a mean-field microkinetic model on r2SCAN+rVV10//rev-vdW-DF2 (worse than guessing on published processes) run on thermal ALD of Ir on Ir(211) using Ir(EtCp)(COD) and H2, doses: 10 Pa for 2 s then 100 Pa for 10 s, with 5 s purges, cod: 1,5-cyclooctadiene (remark: this model missed its lab check; every site acts as a step edge in the model; the precursor already loosens a ligand as it lands; the model has no sink for the precursor's carbon, so any that stays limits growth; near this end, the cycles swing, perhaps falsely, and their mean is taken) finished: lowest temperature of the ALD window (scanned from 50 to 400 °C) = 350 °C
G0W0@ωB97X-D3(BJ)//ωB97X-D3(BJ) run on gaseous Te(SiMe3)Cl, name: chloro(trimethylsilyl)tellurium finished: binding energy of occupied level 1 (counted from the highest, with levels of like energy grouped) = 8.1 eV